DFT results

r2SCAN+rVV10 gives the (112) surface of HfSe (I41md) a surface energy σ of 1.67 J/m2.
r²SCAN predicts that the (401) surface of Nd8O9Se3 (P21/m) has a surface energy σ of 0.74 J/m2.
r²SCAN predicts that ErMgAg(21-31) surface (P-62m) has a surface energy σ of 1.14 J/m2.
r²SCAN predicts that Sr2IrTaO6(112) surface (P2_1/c) has a surface energy σ of 1.62 J/m2.
r²SCAN gives MnTi2O4(101) surface (Pnnm) a surface energy σ of 1.36 J/m2.
r²SCAN predicts that ReAu5Bi6Sb6(10-10) surface (P-3) (remark: perhaps lowered by a distortion) has a surface energy σ of 0.50 J/m2.
r²SCAN predicts that HfMoSi2N5(0001) surface (R3m) has a surface energy σ of 0.08 J/m2.
r2SCAN+rVV10 gives Ba2Ac2GeSe2S(001) surface (Pmma) a surface energy σ of 0.40 J/m2.
r²SCAN predicts that Hf2W3Al(11-21) surface (P6_3/mmc) has a surface energy σ of 2.77 J/m2.
r2SCAN+D4 predicts that Sc4Se3SCl4(100) surface (Cmm2) has a surface energy σ of 0.74 J/m2.
r2SCAN+rVV10 gives AgI(100) surface (C2/c) a surface energy σ of 0.13 J/m2.
r²SCAN gives PtCu(100) surface (P4/mmm) a surface energy σ of 1.93 J/m2.
r²SCAN predicts that the (100) surface of Ti8Ge16O47Se (P1) (remark: perhaps lowered by a distortion) has a surface energy σ of 0.67 J/m2.
r²SCAN predicts that V7Ir(211) surface (I4/mmm) has a surface energy σ of 3.22 J/m2.
PBEsol gives YbSc4O6(001) surface (Cmcm) a surface energy σ of 1.23 J/m2.
r²SCAN predicts that Pt2Bi3(11-23) surface (R-3) has a surface energy σ of 0.66 J/m2.
r2SCAN+rVV10 gives Th2CAs(310) surface (I-42d) a surface energy σ of 1.38 J/m2.
PBEsol gives Ti3VIr2O(331) surface (Fd-3m) a surface energy σ of 2.61 J/m2.
r²SCAN predicts that HfTi2(11-20) surface (P6/mmm) has a surface energy σ of 2.09 J/m2.
r2SCAN+rVV10 gives RaTiO3(20-23) surface (P6_3/mmc) (remark: may be polar) a surface energy σ of 1.49 J/m2.
r²SCAN gives the (111) surface of Fe3Ni4Al8 (Pm-3m) a surface energy σ of 2.14 J/m2.
r²SCAN gives ordered Hf0.25Ti0.75Si(001) surface (Pm) a surface energy σ of 1.95 J/m2.
r²SCAN gives Ti14Nb5O4N17(-232) surface (P-1) a surface energy σ of 1.40 J/m2.
r²SCAN predicts that xenotime-type ScAsO4(100) surface has a surface energy σ of 0.69 J/m2.
r2SCAN+U gives Cs2CrO4(111) surface (Pnma) (no spin) a surface energy σ of 0.26 J/m2.
r2SCAN+rVV10 gives TlBaBiTeO6(210) surface (F-43m) a surface energy σ of 0.92 J/m2.
PBEsol gives CsIrPtSiAs(001) surface (Imm2) a surface energy σ of 0.32 J/m2.
r²SCAN gives the (10-12) surface of Zr2Co3Al (P63/mmc) a surface energy σ of 2.01 J/m2.
r²SCAN predicts that Os4TlSb12(310) surface (Im-3) has a surface energy σ of 0.87 J/m2.
r2SCAN+rVV10 predicts that TiSb2(110) surface (Pnnm) has a surface energy σ of 0.98 J/m2.
r²SCAN gives the (112) surface of HfNbAl2 (I4/mmm) a surface energy σ of 1.87 J/m2.
r²SCAN gives CoAl3(101) surface (Pnma) (no spin) a surface energy σ of 1.41 J/m2.